formula, system, functional, mean Born dynamical charge of Nd [e], mean Born dynamical charge of Zr [e], mean Born dynamical charge of O [e]
charge-compensated Nd-doped tetragonal ZrO₂ (P42/nmc) with Nd on 6.25% of cation sites and vacancies on 1.56% of O sites, "-2% biaxial strain relative to the polar phase's (001) plane, lowest-energy orientation for this phase, one Zr₃₀Nd₂O₆₃ SQS cell", r2SCAN+rVV10, 4.16, 5.43, -2.72